1. SiMe3(NMe2) adsorbed on a free sheet of graphene, coverage 0.77 per nm², intact: r2SCAN+rVV10 shortest nonbonded distance from adsorbate H to surface C 2.74 Å